DFT results

Compound  Space group  System  Functional  Remark  Mean phonon-defect scattering rate from the force-constant change alone (0.5 THz) [ns⁻¹]  Mean phonon-defect scattering rate from the force-constant change alone (1 THz) [ns⁻¹]  Mean phonon-defect scattering rate from the force-constant change alone (1.5 THz) [ns⁻¹]  Mean phonon-defect scattering rate from the force-constant change alone (2 THz) [ns⁻¹]  Mean phonon-defect scattering rate from the force-constant change alone (3 THz) [ns⁻¹]  Mean phonon-defect scattering rate from the force-constant change alone (4 THz) [ns⁻¹]
rhombohedral indium gallium zinc oxide (ZnInGaO4)  R3m  Pt substitutional on Ga (PtGa), 1×10²⁰ cm⁻³ of off-center platinum in the -1 charge state, ordered host model, no scattering by free electrons or holes  PBEsol (partly with r²SCAN force constants) + T-matrix and Boltzmann transport  the same calculation in r2SCAN missed its lab check on dopants that give free carriers; the defect's scattering is probably a little low; the real, disordered material conducts heat much less well  0.041  0.76  5.1  42  58  58